1. CaSrO<sub>2</sub> (space group #164): PBEsol electron effective mass m* 0.73 mₑ
2. C<sub>8</sub>H<sub>8</sub>OSe<sub>2</sub> (space group #2): r2SCAN+rVV10 (remark: doubtful) electron effective mass m* 4.79 mₑ
3. chalcopyrite GaCuTe<sub>2</sub> (space group #122), uniaxial [110] strain of +1%, laterally clamped: PBEsol (remark: doubtful: the gap is so narrow that the bands may be inverted) electron effective mass m* 0.03 mₑ
4. BaSrYTaO6 (space group I-4): PBEsol (remark: doubtful) electron effective mass m* 0.87 mₑ
5. ε-TeI<sub>4</sub>, +2.4% (001) biaxial strain: LDA electron effective mass m* 1.36 mₑ
6. CaGe<sub>2</sub>S<sub>3</sub> (space group #139): TASK electron effective mass m* 0.17 mₑ
7. CH<sub>2</sub>ClI (space group #33), (001) biaxial strain, ε<sub>∥</sub> = +1%, ε<sub>⊥</sub> = 0: LDA electron effective mass m* 1.67 mₑ
8. BeZn3Se4 (space group P-43m), +3% uniaxial strain along [001], other dimensions held: MS-B86bl electron effective mass m* 0.14 mₑ
9. Zn<sub>2</sub>CaO<sub>3</sub> (space group #71), keeping the SrZn<sub>2</sub>O<sub>3</sub> lattice: MGGAC electron effective mass m* 0.29 mₑ
10. VLi<sub>3</sub>S<sub>3</sub>Te (space group #160): PBEsol electron effective mass m* 2.00 mₑ
11. Ag<sub>3</sub>P<sub>11</sub> (space group #8), -4.5% (001) biaxial strain: PBEsol electron effective mass m* 0.41 mₑ
12. Cd<sub>2</sub>Pb<sub>3</sub>Se<sub>5</sub> (space group #166), uniaxial strain ε = +1% along [11-20]: r2SCAN electron effective mass m* 0.19 mₑ
13. Al<sub>5</sub>P<sub>2</sub>As<sub>3</sub> (space group #44): PBEsol (remark: doubtful) electron effective mass m* 0.31 mₑ
14. AlSiO3 (space group P-31m), +2% uniaxial strain along [1-100], other dimensions held: r2SCAN (remark: doubtful) electron effective mass m* 1.18 mₑ
15. C<sub>4</sub>OS<sub>5</sub> (space group #7), P = 2 GPa: r2SCAN+D3(BJ) electron effective mass m* 1.51 mₑ
16. Zn<sub>3</sub>Mg<sub>2</sub>S<sub>5</sub> (space group #44), uniaxial strain ε = -1% along [010]: PBEsol electron effective mass m* 0.20 mₑ
17. beta-SnSe, uniaxial [001] strain of +2%, laterally clamped: rev-vdW-DF2 (remark: doubtful) electron effective mass m* 0.20 mₑ
18. C<sub>7</sub>H<sub>8</sub>Te (space group #4): rVV10 (remark: doubtful) electron effective mass m* 1.91 mₑ
19. BiLi<sub>9</sub>Sb<sub>2</sub> (space group #71), -1.5% (001) biaxial strain: GLLB-SC (remark: doubtful) electron effective mass m* 0.36 mₑ
20. CdB2O4 (space group I4/m): HSE06 electron effective mass m* 0.61 mₑ
21. AlCoLa<sub>2</sub>O<sub>6</sub> (space group #148): HSE06 electron effective mass m* 1.17 mₑ
22. HfYNO<sub>2</sub> (space group #24), P = 5 GPa: r2SCAN electron effective mass m* 0.57 mₑ
23. Sn<sub>2</sub>Mg<sub>2</sub>PAs<sub>3</sub> (space group #6): mBJ (remark: doubtful: the gap is so narrow that the bands may be inverted) electron effective mass m* 0.09 mₑ
24. CdSiP<sub>2</sub> chalcopyrite, -1.5% (001) biaxial strain: r2SCAN electron effective mass m* 0.33 mₑ
25. Mg3LuAl2N3O3 (space group C2/m): r2SCAN+D3(BJ) electron effective mass m* 0.30 mₑ
26. Y<sub>2</sub>O<sub>2</sub>Te (space group #139): optB88-vdW electron effective mass m* 1.99 mₑ
27. C<sub>20</sub>H<sub>12</sub>Cl<sub>2</sub>N<sub>4</sub>O<sub>4</sub> (space group #9): rVV10 (remark: doubtful) electron effective mass m* 7.62 mₑ
28. C<sub>3</sub>H<sub>9</sub>ClSi (space group #11), +1% (100) biaxial strain: SG4 electron effective mass m* 0.57 mₑ
29. C<sub>6</sub>H<sub>12</sub>N<sub>3</sub>OP (space group #160), P = 2 GPa: r2SCAN+D3(BJ) electron effective mass m* 0.97 mₑ
30. LiSeAsS (space group Cm): GAM (remark: doubtful) electron effective mass m* 0.17 mₑ
31. Ba6As3P (space group Cm): HSE06 electron effective mass m* 0.37 mₑ
32. Al<sub>4</sub>GaP<sub>4</sub>As (space group #160): mTASK electron effective mass m* 0.33 mₑ